Simulation summary

According to rev-vdW-DF2, Cl loss from adsorbed MoO(NH)(OH)Cl2 to give MoO(NH)(OH)Cl* and Cl* on β-Mo2N(001) with Mo/N termination (remark: this method missed its lab check) has an activation barrier from the adsorbed reactant of 0.07 eV.
According to optB88-vdW//rev-vdW-DF2, the reaction MoCpN(CO)2* → MoCpN(CO)* + CO* on Mo(110) (remark: the same calculation in rev-vdW-DF2 missed its lab check) has an activation barrier from the adsorbed reactant of 1.01 eV.
According to rev-vdW-DF2, the reaction Rh(cyclo[CCHCHCHCH])* → Rh* + cyclo[CCHCHCHCH]* on Si-terminated MnP-type RhSi(011) (axes b < a < c) (remark: this method missed its lab check; the saddle has no imaginary mode on a rigid slab) has an activation barrier from the adsorbed reactant of 1.65 eV.
At the RPBE//rev-vdW-DF2 level, the reaction Ti(C2H5)CpCl2* → TiCpCl2* + C2H5* on Al-terminated Al3Ti(110) (remark: a bond is so stretched that an adsorbate may be little more than its pieces; the barrier may be far too high, as the path may not begin at the reactant's lowest pose) shows an activation barrier from the adsorbed reactant of 0.41 eV.